Calculated properties

We ran DFT-LDA on WSSe (S-W-Se upward) atop WSSe (Se-W-S upward), AbA AbA stacked (ε_biaxial = +2%, registry given bottom first, anions in caps) (remark: not checked against measurements) and found that its ΔE_tot w.r.t. AbA BcB stacking is 75.90 meV per unit cell and its vertical distance between the nearest atomic planes of adjacent layers is 3.647 Å. We ran HSE06-D3(BJ) on r2SCAN+rVV10 geometries on a bilayer of H-MoSeTe (Te-Mo-Se from the bottom) on H-MoSeTe (Se-Mo-Te from the bottom) in AbA AbA stacking (stacking order: bottom → top, anions: uppercase) (remark: not checked against measurements; sensitive to the layer spacing, which this method didn't relax) and found that its ΔE_tot w.r.t. AbA BcB stacking is 152.02 meV per unit cell.